Computed values

1. Cu4PSe4I (I-4): r2SCAN shear modulus 28 GPa, elastic modulus 73 GPa
2. V26Hf (Im-3m): r2SCAN shear modulus 56 GPa, elastic modulus 149 GPa
3. (COS)(CO2)7 (P21): r²SCAN+rVV10 shear modulus 5 GPa, elastic modulus 12 GPa
4. Zn2La2O5 (Pnma): r²SCAN+U shear modulus 43 GPa, elastic modulus 116 GPa
5. Fe3SnGe (R-3m): r2SCAN shear modulus 49 GPa, elastic modulus 126 GPa
6. Cu4BaNa2O8 (Immm): r2SCAN shear modulus 24 GPa, elastic modulus 64 GPa
7. TiLaKOF6 (P21): r2SCAN shear modulus 33 GPa, elastic modulus 83 GPa
8. MnFeCo2Si6 (Immm): r2SCAN shear modulus 98 GPa, elastic modulus 254 GPa
9. FeLiB2O5 (P-1): r²SCAN+U shear modulus 58 GPa, elastic modulus 146 GPa
10. La3Si (Cmcm): r2SCAN shear modulus 23 GPa, elastic modulus 57 GPa
11. SbO2(OH)·H2O (Pc): r²SCAN+D4 shear modulus 38 GPa, elastic modulus 94 GPa
12. PtY (P63/mmc): PBEsol shear modulus 38 GPa, elastic modulus 102 GPa